Computed values

crystal  symmetry  method  calculated bandgap [eV]
NaMgBeF5  C2/c  HSE06  9.53